Computed values

Ti3Ta3Al2C4 in P3m1, #156, Ga_Al (next to 6 Al and 6 Ta), 1/8 substitution; SCAN (remark: doubtful: it includes the strain energy of another functional's geometry); substitution energy 0.05 eV
CSi3 in R3m, P substituting for Si (next to 1 C), 1 in 21; DFT (LDA) (remark: doubtful: it includes the strain energy of another functional's geometry); substitution energy -0.20 eV
Ba2SrSn3O9 in P-3m1, #164, N_O (4-fold site), 1/18 substitution; DFT-r2SCAN; substitution energy 5.07 eV
rutile-type silica, Al_Si, 1/8 substitution; DFT (LDA); substitution energy 1.11 eV
zirconium diselenide (ZrSe2) in P2_1/c, #14, N_Se (4-fold site), 1/16 substitution; MACE-MPA-0 (machine-learned potential); substitution energy 0.64 eV
SnGeSe4 in P2/m, As substituting for Se (next to 2 Ge and 1 Sn), 1 in 16; PET-OMAD-S (machine-learned potential) (remark: doubtful: it includes the strain energy of another functional's geometry); substitution energy 0.96 eV
Al3P2As in P1, Se substituting for As (site 1 of 2), 1 in 4; DFT-r2SCAN (remark: doubtful: it includes the strain energy of another functional's geometry); substitution energy 0.51 eV
strontium titanate (SrTiO3) in P4/mmm, #123, La_Sr, (001)-oriented, in-plane biaxial strain of +1%, 1 of 6 sites doped; DFT-PBE; substitution energy -1.01 eV